According to DFT (PBEsol), Rh3Sn (10-10) in P6_3/mmc, no. 194 (film thickness 9.6 Å) has a specific surface energy of 1.59 J/m^2.
According to DFT (PBEsol), V5Mo (100) in C2/m, no. 12 (film thickness 11.0 Å) has a specific surface energy of 3.07 J/m^2.
According to DFT (r2SCAN), ZrNi2Ge3 (101) in I4/mmm, no. 139 (film thickness 7.7 Å) has a specific surface energy of 1.64 J/m^2.
According to hybrid DFT (HSE06), Rh2Pt3 (110) in I4/mmm, no. 139 (film thickness 5.8 Å) (remark: doubtful: it includes the strain energy of another functional's geometry) has a specific surface energy of 2.20 J/m^2.
According to MACE-MPA-0 (machine-learned potential), the (100) surface of Mg2CdZnO4 in I-42m (7.1 Å film) has a specific surface energy of 2.07 J/m^2.
According to hybrid DFT (HSE06), Zr2Al3 (110) in P4/m, no. 83 (film thickness 9.4 Å) (remark: doubtful: it includes the strain energy of another functional's geometry) has a specific surface energy of 2.28 J/m^2.
According to DFT (r2SCAN), the (10-10) surface of ScRhAs in P-62m (5.7 Å film) has a specific surface energy of 1.70 J/m^2.
At the DFT (LDA) level, MgAg2GeO4 (100) in I-4, no. 82 (film thickness 12.5 Å) (remark: doubtful: it includes the strain energy of another functional's geometry) shows a specific surface energy of 1.09 J/m^2.